Computed values

According to r2SCAN, the (111) face of AlMn₃C (Pm3̄m, cubic) (half a plane of C termination above Mn₃Al) has a WF of 4.71 eV.